Compound  Symmetry  Functional  ZT_max (p-type, T = 600 K, κ_ph scaled from 300 K)
Sr₃Al₂P₄ (strontium aluminum phosphide)  C2/c, No. 15  derived from AMSET without the carriers' screening of phonons (r2SCAN's bands fitted to HSE06's, with spin-orbit coupling), and from the phonons' Boltzmann equation (r2SCAN+rVV10)  0.155
In₂ZnGeN₄  I4̄2m, No. 121  derived from AMSET without the carriers' screening of phonons (r2SCAN's bands fitted to HSE06's, with spin-orbit coupling), and from the phonons' Boltzmann equation (r2SCAN)  0.060
RbInTe₂ (rubidium indium telluride)  I4/mcm, No. 140  derived from AMSET without the carriers' screening of phonons (r2SCAN's bands fitted to HSE06's, with spin-orbit coupling), and from the phonons' Boltzmann equation (r2SCAN)  0.519
Ca6Sn2NF  Fm-3m  derived from AMSET without the carriers' screening of phonons (r2SCAN's bands fitted to HSE06's, with spin-orbit coupling), and from the phonons' Boltzmann equation (r2SCAN)  0.398
CdGe₂O₅  P1̄, No. 2  derived from AMSET without the carriers' screening of phonons (r2SCAN's bands fitted to HSE06's, with spin-orbit coupling), and from the phonons' Boltzmann equation (r2SCAN+rVV10)  0.030
Au₄GeO₄  P4₂/n, No. 86  derived from AMSET without the carriers' screening of phonons (r2SCAN's bands fitted to HSE06's, with spin-orbit coupling), and from the phonons' Boltzmann equation (r2SCAN)  0.512
GaCdSbTe  R3m, No. 160  derived from AMSET without the carriers' screening of phonons (r2SCAN's bands fitted to HSE06's, with spin-orbit coupling), and from the phonons' Boltzmann equation (r2SCAN+rVV10)  0.303
Y₂ScN₃ (yttrium scandium nitride)  P3̄m1, No. 164  derived from AMSET without the carriers' screening of phonons (r2SCAN's bands fitted to HSE06's, with spin-orbit coupling), and from the phonons' Boltzmann equation (r2SCAN)  0.126